| formula | space group | case | theory | remark | result |
|---|---|---|---|---|---|
| h-BN-like layered hexagonal AlN (layers held flat) | - | on a wurtzite-phase (0001) template at +3% epitaxial strain | r2SCAN+rVV10 | - | mean Bader charge of Al 2.53 e; mean Bader charge of N -2.53 e |
| gaseous Ge(NMe2)3 | - | name: tris(dimethylamido)germanium | ωB97M-V//ωB97X-D3(BJ) | - | N 2p share of the extra electron's orbital in the relaxed anion 36 %; Ge 4p share of the extra electron's orbital in the relaxed anion 32 %; Ge 4s share of the extra electron's orbital in the relaxed anion 16 %; H 1s share of the extra electron's orbital in the relaxed anion 8 %; root-mean-square radius of the extra electron's orbital in the relaxed anion 2.1 Å |
| the gas-phase dissociative ionization e⁻ + OsOCl2 → OsOCl + Cl⁺ + 2 e⁻ | - | - | ωB97M-V//ωB97X-D3(BJ) | not checked against measurements; includes a large, rough spin-orbit shift | thermochemical threshold energy at 0 K 16.70 eV |
| *CH₃NH → *CH₃N + *H on Mo₅Si₃(110) (Si-terminated) | - | - | harmonic transition-state theory on rev-vdW-DF2 | this method missed its lab check on barriers | log10 of the forward rate constant in s⁻¹ (200 °C) 1.6; log10 of the forward rate constant in s⁻¹ (300 °C) 3.6; log10 of the forward rate constant in s⁻¹ (400 °C) 5.0; log10 of the backward rate constant in s⁻¹ (300 °C, per site at unit coverages) -0.5 |
| amorphous In-Ga mixed oxide with a molar In-to-Ga ratio of 2:1 | - | metal with a share of the trapped electrons at interstitial H (charge -1; with two electrons trapped on metals) | r2SCAN ΔSCF | not checked against measurements; a learned potential made the glass; without the cell's charged background, about 0.2 eV higher per unit of positive charge; some sites may ionize in a larger cell; some sites aren't minima in HSE06; some sites include a lasting rearrangement of the glass; most sites are probably less stable than at charge +1 | core-level In 3d binding-energy shift (relative to its element's mean in the defect-free film, mean over 11 sites where that is In) -0.43 eV; core-level In 3d binding-energy shift (relative to its element's mean in the defect-free film, lowest of 11 sites where that is In) -0.97 eV; core-level In 3d binding-energy shift (relative to its element's mean in the defect-free film, highest of 11 sites where that is In) -0.09 eV |
| Si-doped ZnO (P63mc, 2.78% of Zn sites substituted, 1.2×10²¹ cm⁻³) | - | periodic dopants in charge state q = 0, undoped lattice parameters from r2SCAN, w/o SOC | LAK on r2SCAN geometries | the same calculation in HSE06 missed its lab check | Fermi level above the valence band edge 2.993 eV; rise of the absorption edge 1.740 eV; optical effective mass of the electrons 0.569 m_e; unscreened plasma energy 2.39 eV |
| F on O's site in amorphous InGaZnO4 (cooled at 3 K/ps) | - | charge +1, as a fluoride ion, with F bonded to Zn at 2.03 Å, In at 2.12 Å | r2SCAN meta-GGA | a learned potential made the glass | highest harmonic wavenumber of the defect's atoms, with the host held 408 cm-1; Bader charge of that F -0.80 e |
| ferroelectric orthorhombic (Pca2_1) Hf₀.₅Zr₀.₅O₂(001) sandwiched between short-circuited Si-terminated CoSi₂(001) electrodes | - | t = 10 cation layers, ordered alloy, fluorite CoSi₂ strain-matched to the film, abrupt monodomain model, P = 0 for cubic fluorite | RPBE on r2SCAN+rVV10 geometries | the same calculation in r2SCAN+rVV10 missed its lab check; the electrode is strained by up to 5.1%; includes any change in the interface's bonding | change in the electron barrier on polarization switching (pointing away from the electrode minus toward it) 0.04 eV |
| polar orthorhombic (Pca21) Hf0.5Zr0.5O2 with Sr on 6.25% of the cation sites and compensating vacancies on 3.12% of the O sites | - | (111) film at 0% biaxial strain, one quasi-random Hf15Zr15Sr2O62 cell | r2SCAN+rVV10 | not checked against measurements | lattice constant a 5.272 Å; lattice constant b 5.046 Å; lattice constant c 5.113 Å |
| gas-phase dissociative electron attachment e⁻ + AlH3(OMe2) → AlH2(OMe2) + H⁻ | - | - | r2SCAN-D4//ωB97X-D3(BJ) | not checked against measurements | thermochemical threshold energy at 0 K 2.88 eV |
| an adatom of W on free-standing monolayer WSe2 (2H) under 2% biaxial tension | - | - | r2SCAN+rVV10 + SOC | the same atoms are lower as another defect; such values missed their lab check | transition level above valence band (-1/-2) 1.68 eV; transition level below conduction band (-1/-2) -0.51 eV; transition level relative to the vacuum level (-1/-2) -3.49 eV |
| amorphous HfO₂ surface at a coverage of 6.7 OH per nm² | - | surface Hf atom (bonded to 6 O, and to O of the adsorbate; 2.3 Å below the adsorbate-free surface's top heavy atom; one of 2 alike) beside intact adsorbed acetone, adsorption density 0.84 nm⁻² | HSE06 ΔSCF on r2SCAN+rVV10 geometries | its lab check passed, but had no case like this; one small patch, and a learned potential made the glass; its calibration, in a metal, may not carry over; a bond of the surface opens; less sure for a transition metal in a compound | core-level Hf 4f7/2 binding energy (from the vacuum level of the adsorbate-free surface, calibrated to one measured line) 20.93 eV |
| the gas-phase dissociative ionization e⁻ + AuCl2 → AuCl⁺ + Cl + 2 e⁻ | - | - | CCSD(T)//ωB97X-D3(BJ) | not checked against measurements | thermochemical threshold energy at 0 K 12.74 eV |
| W-doped polar orthorhombic (Pca2_1) Hf₀.₅Zr₀.₅O₂ with W on 6.25% of the cation sites and compensating vacancies on 3.12% of the cation sites | - | 0 GPa, Zr₁₅Hf₁₄W₂O₆₄ quasirandom supercell, single configuration, single domain, 1-axis on the long axis, 3-axis on the polarization vector as defined from cubic fluorite | r2SCAN meta-GGA | not checked against measurements | piezoelectric constant d33 -2.9 pm/V; piezoelectric constant d31 -11.8 pm/V; piezoelectric constant d32 -2.7 pm/V; piezoelectric constant d15 -7.3 pm/V; piezoelectric constant d24 5.4 pm/V; piezoelectric constant d33,f of a clamped film (along c) -5.85 pm/V |
| W (110), bare | - | reaction [C2H3O2]* + HfCp(NMe2)3 → NMe2* + [C2H3O2]Hf(C5H5)(NMe2)2* (HfCp(NMe2)3 = (cyclopentadienyl)tris(dimethylamido)hafnium) at a full inhibitor layer of acetic acid (bound by AcOH → C2H3O2* + ½ H2; 7.4 per nm²), less one molecule per cell,, at a gas pressure of 10 Pa, in a 1.48 nm² simulation cell | transition-state theory on r2SCAN+rVV10 | not checked against measurements; from a constrained structure, not a true saddle; the final products' energy is unknown; with estimated vibrations | log10 of the net rate per site in s⁻¹, ignoring competing reactions (150 °C) -75.6; log10 of the net rate per site in s⁻¹, ignoring competing reactions (250 °C) -62.6; log10 of the net rate per site in s⁻¹, ignoring competing reactions (350 °C) -53.6 |
| gas-phase elimination of atomic oxygen from AsOF⁺ yielding AsF⁺ | - | - | ωB97M-V//ωB97X-D3(BJ) | not checked against measurements | dissociation energy at 0 K 3.46 eV |
| GaAs | F-43m, cubic | strained along the (100) plane normal, no lateral cell relaxation | DFT (PBEsol) | - | true tensile stress (at 18% tensile strain) 14.7 GPa; true tensile stress (at 21% tensile strain) 16.0 GPa; true tensile stress (at 24% tensile strain) 17.0 GPa; true tensile stress (at 27% tensile strain) 17.7 GPa; true tensile stress (at 30% tensile strain) 18.2 GPa; true tensile stress (at 33% tensile strain) 18.4 GPa |
| pseudomorphic V on fcc Co(100) | - | - | rev-vdW-DF2 | the same calculation in r2SCAN+rVV10 missed its lab check on wetting; the program warned about an electronic state | binding energy per atom of the first monolayer against free atoms (positive if bound) 5.47 eV |
| 5-fold site on the GaF₃(01-12) surface | - | ligand transfer F* + AlCl(CH3)2 → Cl* + AlF(CH3)2, which hands Cl to a top Ga atom (originally bonded to 5 F), 2.01 nm² supercell | rev-vdW-DF2//r2SCAN+rVV10 | not checked against measurements; the ligand ends on another atom | reaction energy (from the separated reactants to the separated products) -0.48 eV |
| La/Ta co-substituted anatase TiO₂ with 1 La and 1 Ta on the Ti sublattice per 8 f.u. | - | stress-free P1 structure, lowest-energy arrangement identified | r2SCAN+rVV10 | not checked against measurements | share of O in the valence band edge 0.96; share of Ti in the conduction band edge 0.93 |
| Ru(0001): cyclo[CH(CH₃)CH₂CH₂CH₂CH₂]* → cyclo[C(CH₃)CH₂CH₂CH₂CH₂]* + H* | - | - | harmonic transition-state theory on RPBE//rev-vdW-DF2 | - | log10 of the backward rate constant in s⁻¹ (300 °C, per site at unit coverages) 8.0; log10 of the reaction probability per collision from the gas (300 °C) -17.5 |
| α-MoSi₂ | - | Zn incorporated on the Mo sublattice (ZnMo) | DFT (PBEsol) | not checked against measurements | relaxation volume 3.3 Å³; slope of the formation energy with tensile biaxial strain in the (001) plane -134 meV/%; slope of the formation energy with tensile strain under uniaxial stress along [100] -50 meV/% |
| MoOCl₄* + SiH₃* → MoOCl₃* + SiH₃Cl* step on the (110) surface of Mo₃Si with Si termination | - | - | optB88-vdW//rev-vdW-DF2 | the same calculation in rev-vdW-DF2 missed its lab check; further bonds break past the saddle | activation barrier from the separately adsorbed reactants 0.56 eV |
| Mn at the Σ9 (114)[1-10] symmetric tilt grain boundary in fcc Ir | - | one solute atom per 1.25 nm² | r2SCAN meta-GGA | only its sign was checked against measurements; the parted cell's thin grains changed as it relaxed | Rice-Wang change in the work of separation per solute atom (negative if embrittling) (solute at its most stable site on either fracture surface) -0.30 eV; change in the work of separation per area (solute at its most stable site on either fracture surface) -0.04 J/m² |
| Ti₂AlN | P6₃/mmc, hexagonal | Cu incorporated on the N sublattice (CuN) | PBEsol on r2SCAN geometries | not checked against measurements | solution energy (against bulk Cu and N2) 7.60 eV |
| *CH₃CH(CH₂)CH₃ → *CH₃C(CH₂)CH₃ + *H on Al₃Ti(110) (Al-terminated) | - | - | rev-vdW-DF2 | not checked against measurements | reaction energy (each species adsorbed separately) 0.34 eV |
| 4H-SiC | P63mc | interstitial W, 4H polytype, charge 0, atom: Si with 4 C at 1.78 to 1.88 Å, 4.0 Å from the defect | PBEsol ΔSCF on r2SCAN geometries | such values missed their lab check; the frozen core may make Si's shifts 10 to 20% too large | core-level Si 2p binding-energy shift (relative to the same site in the perfect crystal) -0.23 eV; core-level Si 2p binding-energy shift (relative to the mean over Si's sites in the perfect crystal) -0.25 eV |
| single-layer InSe stacked on polar single-layer Al₂Te₃ with the α-In₂Se₃ structure | - | 1×1 on 1×1 supercell, polar layer strained to match, polarization pointing away from InSe, which sits on the sixfold-coordinated side | HSE06 on r2SCAN+rVV10 geometries | not checked against measurements | valence band maximum relative to the vacuum above (at 0.26 of the way from Γ to M) -5.890 eV; share of the valence band maximum on layer 1 from the bottom 100 %; share of the valence band maximum on layer 2 from the bottom 0.00 %; conduction band minimum relative to the vacuum above (at M) -4.555 eV; share of the conduction band minimum on layer 1 from the bottom 96 %; share of the conduction band minimum on layer 2 from the bottom 4 % |
| SiO₂ on (001)-oriented Si (structure model 2) | - | Si dangling bond (backed by three Si, a centre of the Pb family) near the interface, 1.2 Å into the Si from interface 2, total charge 0, reaction: Si-H + H′2 → Si-H′ + HH′ | HISS | one path at one site in one model; the same calculation in HSE06 missed its lab check | reverse barrier 2.73 eV |
| the aqueous equilibrium [AgCl(H2O)2] ⇌ [AgCl(OH)]⁻ + H2O + H⁺ | - | - | PBE0-D3(BJ)/SMD//B3LYP-D4 with no outer waters and a literature proton hydration energy | the same calculation in ωB97M-V/SMD missed its lab check; the method's mean absolute error on like measurements is 4.1 log units | pKa at 25 °C 12.1 |
| rearranged configuration of the OH-covered amorphous SiO₂ surface after exchange of 2.8 OH groups per nm² for Cl | - | 1.45 nm² supercell | r2SCAN+rVV10 | a rebuilt layer, which a real surface needn't reach; one patch of a glass that a learned potential made | number of broken back bonds in the cell 2 |
| single He atom interacting with a perfect free-standing monolayer of 1H-MoS₂ | - | at the maximum of the minimum-energy path through the sheet | r2SCAN+rVV10 | - | distance from the sheet's mid-plane 0.55 Å; Bader charge of He -0.10 e; shortest distance from the guest He to the sheet's Mo 1.82 Å; widening of the opening (mean in-plane move of the nearest atoms away from the guest) 0.16 Å; largest displacement of an atom of the sheet 0.20 Å; deformation energy of the sheet 1.08 eV |